Simulation summary

RPBE//rev-vdW-DF2 run on the reaction Ni(PF3)4(g) → Ni(s) + 4 PF3(g) (remark: this method missed its lab check, putting depositions too far uphill) finished: free energy change of the reaction at 200 °C, 1 bar of each gas = -1.11 eV, free energy change of the reaction at 300 °C, 1 bar of each gas = -1.59 eV, free energy change of the reaction at 400 °C, 1 bar of each gas = -2.06 eV
r2SCAN+rVV10//rev-vdW-DF2 run on reaction 1/2 [RhCl(CO)2]2(g) + 1/2 H2(g) → Rh(s) + 2 CO(g) + HCl(g) (remark: this method missed its lab check, putting depositions too far uphill) finished: free energy change of the reaction at 200 °C, 1 bar of each gas = 0.35 eV, free energy change of the reaction at 300 °C, 1 bar of each gas = 0.07 eV, free energy change of the reaction at 400 °C, 1 bar of each gas = -0.21 eV
r2SCAN+rVV10//rev-vdW-DF2 run on the reaction Co(Me-amd)2(g) + AlI3(g) → CoAl(s) + 2 CH3CN(g) + 2 HCN(g) + H2(g) + 3/2 I2(g) + 2 CH4(g), Me-amd: N,N'-dimethylacetamidinate (remark: this method missed its lab check, putting depositions too far uphill) finished: free energy change of the reaction at 200 °C, 1 bar of each gas = 0.04 eV